Calculated properties

| Crystal | Space group | System | Theory | Remark | Result |
|---|---|---|---|---|---|
| alpha-quartz SiO2 | P3221 | C on Si's site next to Sn on Si's site, charge +1, C1 symmetry, local vibrational mode: the highest of 2 | RPBE at r2SCAN's lattice | its lab check passed, but had no case like this | harmonic vibrational frequency 1482 cm⁻¹ |
| Si(100)-(2×1) with 0.5 ML OH and 0.5 ML H (one of each on every dimer, OH all on one side of the row) | - | band of the Si-O stretch of OH bonded to Si (2 modes per cell) at the reacting site before the step O-H* + Hf(NEtMe)4 → O-Hf(NEtMe)3* + HNEtMe, supercell cross-section 1.2 nm² | PBEsol | - | harmonic vibrational frequency (intensity-weighted average) 797 cm⁻¹ |
| hydroxylated (-111) surface of monoclinic HfO2 with 2.3 terminal OH/nm² and 2.3 bridging OH/nm² | - | band of the bend of OH bonded to two Hf (the highest in wavenumber of 5 such; 2 modes per cell) at the reacting site after the step (O)2HfCl2* + H2O → (O)2HfCl(OH)* + HCl (earlier: HfCl4 binds at O-H and loses Cl as HCl, then the grafted group loses Cl as HCl to another O-H), supercell cross-section 1.3 nm² | PBEsol | such values missed their lab check in r2SCAN+rVV10; the product may have lower forms | harmonic vibrational frequency (intensity-weighted average) 1137 cm⁻¹ |
| β-Si3N4(0001) with 6.0 NH2/nm² and 6.0 NH/nm² | - | band of the scissor of NH2 bonded to two Si (one mode per cell) at the reacting site before the step N-MoCl4* + NH3 → N-MoCl3(NH2)* + HCl (earlier: MoCl5 binds at N-H and loses Cl as HCl; one surface proton had also moved), supercell cross-section 1.5 nm² | PBEsol | such values missed their lab check in r2SCAN+rVV10 | harmonic frequency 1531 cm⁻¹ |